First-principles data

Formula & Space group & Theory & Heat of formation [eV per atom] \\
\hline
Rb2AsOF5 & I4mm, #107 & r²SCAN & -2.55 \\